DFT results

Crystal	Space group	Functional	Result
CPu2S	R-3m	DFT-r2SCAN	magnetization M 0.0 μB per atom
Ba2InSbTe5	Pnma	r2SCAN+rVV10	Ba 5p orbital occupancy per atom 6.0; VBM-referenced center of mass of the occupied Ba 5p partial DOS -13.11 eV; In 5s orbital occupancy per atom 1.1; VBM-referenced center of mass of the occupied In 5s partial DOS -5.89 eV; In 5p orbital occupancy per atom 1.8; Sb 5s orbital occupancy per atom 1.9
SbSc2Y	Cmcm	r2SCAN+rVV10	E_form -0.7 eV atom⁻¹
CaNi4Zn	P-6m2	DFT-r2SCAN	abs(CQ) for Zn 24.2 MHz; Zn NQR frequency ν_NQR (highest line) 7.26 MHz
BaGa2NiZn	P4/mmm	DFT-r2SCAN	average Bader volume of Ba 26.4 Å³; average Bader volume of Ni 15.5 Å³; average Bader volume of Zn 19.5 Å³; average Bader volume of Ga 21.5 Å³
MoNbW	P3m1	DFT-r2SCAN	NN W–Mo separation 2.76 Å; NN Nb–Mo separation 2.77 Å
F5MnSr	C2/c	r2SCAN+U	average volume per atom 14 Å3/atom
PtSiTa	Pnma	DFT-r2SCAN	plasma energy 2.98 eV; Fermi velocity vF (rms) 3.21 ×10⁵ m/s; ρ0 × λ 19.3 ×10⁻¹⁶ Ω m²; minimum plasma frequency 2.86 eV; Drude plasma energy (maximum over directions) 3.15 eV; resistivity scaling figure of merit ρλ for the best axis 17.6 ×10⁻¹⁶ Ω m²
LiMg3Rh2	P-3m1	DFT-r2SCAN	E_form -0.4 eV atom⁻¹
B6Co12Dy	R-3m	DFT-r2SCAN	M_tot (excl. 4f) 9.56 μB per formula unit; magnetic polarization J with 4f moments omitted 0.60 T; spin polarization P at EF (%, excl. 4f moments) -30
B2CaPt5	Immm	DFT-r2SCAN	plasma energy 4.71 eV; Fermi velocity vF (rms) 6.39 ×10⁵ m/s; ρ0 × λ 16.0 ×10⁻¹⁶ Ω m²; minimum plasma frequency 4.05 eV; Drude plasma energy (maximum over directions) 5.33 eV; resistivity scaling figure of merit ρλ for the best axis 13.6 ×10⁻¹⁶ Ω m²
TaCuGa	I4/mmm	DFT-r2SCAN	Ta 5d projected DOS at the Fermi level (states/eV per Ta atom) 0.74; Cu 3d projected DOS at the Fermi level (states/eV per Cu atom) 0.10; Ga 4s projected DOS at the Fermi level (states/eV per Ga atom) 0.025; Ga 4p projected DOS at the Fermi level (states/eV per Ga atom) 0.14